DFT results

Q: What does r2SCAN give for Sn₂Ag₃CuS₄Se₂ (P1, triclinic) (remark: doubtful: the gap is so narrow that the bands may be inverted)?
A: The mean electron mass is 0.06 electron masses.